When the reactant complex of the gas-phase ligand exchange Ru(CH3)Cp(CO)2 + Zn(C2H5)2 → Ru(C2H5)Cp(CO)2 + Zn(C2H5)(CH3) (singlet) is calculated with ωB97X-D3(BJ), the Ru-C internuclear distance for the bond broken in going from reactants to products is 2.13 angstrom, the ruthenium-carbon bond order from Mayer analysis for the bond that the reaction breaks is 0.96, the Zn-C internuclear distance for the bond broken in going from reactants to products is 1.98 angstrom, the zinc-carbon bond order from Mayer analysis for the bond that the reaction breaks is 0.96, the ruthenium–carbon distance for the bond that the reaction forms is 4.01 angstrom and the Ru-C Mayer bond order (bond formed by the reaction) is 0.00. When the gas-phase protolysis Ru(C2H5)Cp(CO)2 + PH3 → Ru(PH2)Cp(CO)2 + C2H6 is calculated with ωB97X-D3(BJ), the d(Ru-C) for the reacting bond of reactant 1 is 2.13 angstrom, the MBO of the reacting Ru–C bond in reactant 1 is 0.91, the Hirshfeld charge of Ru in the first reactant is 0.33 e, the H–P interatomic distance for the bond undergoing reaction in the second reactant is 1.42 angstrom and the H–P Mayer bond order in the second reactant (reacting bond) is 0.98. When the transition state of the gas-phase protolysis Ru(MeCp)2 + HCl → Ru(MeCp)Cl + MeCpH (singlet path; MeCpH: 1-methylcyclopentadiene) is calculated with ωB97X-D3(BJ), the Ru-C distance (breaking bond) is 2.17 angstrom, the Mayer bond order (MBO) of the Ru–C bond being broken is 2.06, the H-Cl distance (breaking bond) is 2.13 angstrom, the Mayer bond order (MBO) of the H–Cl bond being broken is 0.16, the r(Ru–Cl) for the bond being formed is 3.30 angstrom and the Mayer bond order of the developing ruthenium–chlorine bond is 0.19. We ran ωB97X-D3(BJ) on an intermediate of the gas-phase protolysis Ru(CH2CHCH2)2(cod) + HI → Ru(CH2CHCH2)(cod)I + CH3CHCH2 (singlet, whose only reacting bonds are the old Ru-C and the new H-C; cod: 1,5-cyclooctadiene) and found that its Ru-C internuclear distance for the bond broken in going from reactants to products is 2.13 angstrom, its ruthenium-carbon bond order from Mayer analysis for the bond that the reaction breaks is 1.58, its H-I internuclear distance for the bond broken in going from reactants to products is 3.00 angstrom, its hydrogen-iodine bond order from Mayer analysis for the bond that the reaction breaks is 0.07, its ruthenium–iodine distance for the bond that the reaction forms is 4.41 angstrom and its Ru-I Mayer bond order (bond formed by the reaction) is 0.08.